Task: estimate the DFT-PBE result for CsNa2NbSe4 (space group I-42m).
Answer: atomic volume 34.4 Å³ per atom

Q: What does DFT-r2SCAN give for NaMg4As3 (space group R-3m)?
A: The magnetic moment per atom is 0.00 Bohr magnetons per atom.

Q: What does r2SCAN+U give for Ti2VF9 (space group P2/m)?
A: The atomic volume is 16.4 Å³ per atom.

Q: What does DFT-r2SCAN give for LiMgN (space group P3m1)?
A: The magnetic moment per atom is 0.00 Bohr magnetons per atom.

Q: What does DFT-HSE06 give for LiSrP (space group P63/mmc)?
A: The computed band gap Eg is 2.07 eV.

Q: What does r2SCAN+rVV10 give for Cs2AgRuCl6 (space group Fm-3m)?
A: The formation energy per atom is -1.47 eV/atom.

Task: estimate the DFT-r2SCAN result for RbCo2Ni2As2 (space group R-3m).
Answer: computed band gap Eg 0.00 eV

Q: What does DFT-r2SCAN give for TaPb2 (space group I4/mmm)?
A: The maximum on-site magnetic moment is 1.00 Bohr magnetons, the magnetisation μ0M is 0.18 T, the absolute DOS spin polarization at EF is 34 % and the magnetic energy difference ΔE = E_other − EFM (lowest-energy other order) is 80.8 meV per magnetic atom.

Q: What does r2SCAN+rVV10 give for NaRh2GaP (space group I4mm)?
A: The D_calc is 6.72 g/cm³, the E_compound − E_competing phases is 29 meV per atom, the E_coh per atom is 4.56 eV/atom and the electronic density of states at the Fermi level N(EF) is 0.42 per eV per atom.

Task: estimate the DFT-r2SCAN result for NaPrMn2O6 (space group I4/mmm).
Answer: formation energy per atom -2.44 eV/atom

Task: estimate the r2SCAN+rVV10 result for Cs2LiBiF6 (space group Fm-3m).
Answer: magnetic moment per atom 0.00 Bohr magnetons per atom

Task: estimate the r2SCAN+rVV10 result for Rb2Se3 (space group Cmc21).
Answer: formation energy per atom -0.97 eV/atom

Task: estimate the r2SCAN+rVV10 result for Ca2FeO3Br (space group I4mm).
Answer: atomic volume 16.0 Å³ per atom

Q: What does DFT-PBEsol give for VBO4 (space group I-4)?
A: The atomic volume is 15.0 Å³ per atom.

Task: estimate the r2SCAN+U result for CuFeBr4 (space group P-42c).
Answer: computed smallest direct gap 1.08 eV

Q: What does DFT-HSE06 give for Hg2SiO3(CO3) (space group Pmc21)?
A: The computed smallest direct gap is 3.57 eV.

Task: estimate the DFT-r2SCAN result for LaFeRuSi2 (space group I-4m2).
Answer: formation energy per atom -0.67 eV/atom

Task: estimate the DFT-PBE result for K2Ag4S3 (space group P-42m).
Answer: formation energy per atom -0.43 eV/atom

Q: What does r2SCAN+U give for Li3FeNbO5 (space group Cm)?
A: The formation energy per atom is -2.42 eV/atom.

Q: What does DFT-PBE give for BaHI (space group P4/nmm)?
A: The formation energy per atom is -1.24 eV/atom.

Q: What does DFT-PBE give for CsCr3S5 (space group C2/m)?
A: The D_calc is 4.12 g/cm³, the E_compound − E_competing phases is -10 meV per atom and the E_coh per atom is 4.01 eV/atom.

Q: What does DFT-HSE06 give for CsI4 (space group I4/mmm)?
A: The computed smallest direct gap is 1.27 eV.

Task: estimate the DFT-r2SCAN result for MnNi2Pd (space group P4/mmm).
Answer: D_calc 9.28 g/cm³, E_compound − E_competing phases 61 meV per atom, E_coh per atom 4.37 eV/atom and electronic density of states at the Fermi level N(EF) 0.48 per eV per atom

Task: estimate the DFT-r2SCAN result for Rb2CuScF6 (space group Fm-3m).
Answer: atomic volume 15.4 Å³ per atom